Computed values

Calculations on Fe substituting for As in Cu3AsS4 [Pmn21] (1 in 4) with r2SCAN meta-GGA yield an average DOS within approximately ±0.4 eV of the Fermi level of 0.346 states/eV per atom, a spin polarization around the Fermi energy of 26.54 %, a net spin magnetic moment per cell of 3.125 Bohr magnetons and a maximum atom-resolved spin moment of 3.352 Bohr magnetons.
Calculations on manganese at the cobalt position (next to 8 Al) in orthorhombic Co4Al3Ge [Pmmm] (1 of 16 replaced) with r2SCAN meta-GGA yield an average DOS within approximately ±0.4 eV of the Fermi level of 0.367 states/eV per atom, a spin polarization around the Fermi energy of 34.51 %, a net spin magnetic moment per cell of 11.43 Bohr magnetons and a maximum atom-resolved spin moment of 3.170 Bohr magnetons.
Calculations on orthorhombic V2AuS4 [Imm2] with HSE06 hybrid DFT yield an average DOS within approximately ±0.4 eV of the Fermi level of 0.479 states/eV per atom.
Calculations on tetragonal Ba2InGa3Ge4 [P-4m2] with GGA-PBEsol yield an average DOS within approximately ±0.4 eV of the Fermi level of 0.349 states/eV per atom.
With BEEF-vdW, we obtain for Au4Ag2Cd2Sn [C2/m] an average DOS within approximately ±0.4 eV of the Fermi level of 0.318 states/eV per atom.
With HSE06 hybrid DFT, we obtain for selenium at the oxygen position in tetragonal BaLaO [P4/nmm] (1 of 8 replaced) (remark: doubtful: a reported test of magnetic order or of stability may not show what is said of it) an average DOS within approximately ±0.4 eV of the Fermi level of 0.796 states/eV per atom.
Calculations on a neutral platinum-on-aluminum antisite defect in tetragonal Pt6PdAl [P4/mmm] (supercell of 32 atoms) with WC yield an average DOS within approximately ±0.4 eV of the Fermi level of 1.050 states/eV per atom.
With r2SCAN+rVV10, we obtain for nickel at the platinum position in tetragonal SrPt2Cd4 [P42/mnm] (1 of 8 replaced) an average DOS within approximately ±0.4 eV of the Fermi level of 0.367 states/eV per atom.
With GGA-PBEsol, we obtain for triclinic YFe4P10Se2 [P1] (far configuration) an average DOS within approximately ±0.4 eV of the Fermi level of 0.288 states/eV per atom and a binding energy E_b of the defect pair (negative for attraction) of 0.811 eV.
With optPBE-vdW, we obtain for a neutral Mg vacancy (site 1 of 2) in Mg4ZrNb3N8 [R-3m] (32-atom cell) (remark: doubtful: the average over energy may be far from the value at the Fermi level itself, and can even change the other way) an average DOS within approximately ±0.4 eV of the Fermi level of 0.249 states/eV per atom.
With DFT-LDA, we obtain for trigonal V3Mo5N8 [P-3m1] an average DOS within approximately ±0.4 eV of the Fermi level of 0.485 states/eV per atom.
With HSE06 hybrid DFT, we obtain for a neutral molybdenum vacancy in rhombohedral Mo6BiSe8 [R-3] (supercell of 30 atoms) an average DOS within approximately ±0.4 eV of the Fermi level of 0.210 states/eV per atom.
With optPBE-vdW, we obtain for magnesium at the nickel position in trigonal Ni2In3 [P-3m1] (1 of 12 replaced) an average DOS within approximately ±0.4 eV of the Fermi level of 0.358 states/eV per atom.
Calculations on palladium at the platinum position in trigonal Ca3Pt2In3 [P31m] (1 of 6 replaced) with BLYP yield an average DOS within approximately ±0.4 eV of the Fermi level of 0.553 states/eV per atom.
With GGA-PBEsol, we obtain for orthorhombic HfZr5FeNi [Fmm2] an average DOS within approximately ±0.4 eV of the Fermi level of 1.065 states/eV per atom, a spin polarization around the Fermi energy of -2.17 %, a maximum atom-resolved spin moment of 0.450 Bohr magnetons and a ΔE_mix vs. I4/mmm Hf6FeNi and I4/mmm Zr6FeNi of 8.866 meV per atom.
Calculations on Al substituting for C (site 1 of 3) in Cu2C3S3 [P-1] (1 in 12) with GGA-PBEsol yield an average DOS within approximately ±0.4 eV of the Fermi level of 0.239 states/eV per atom.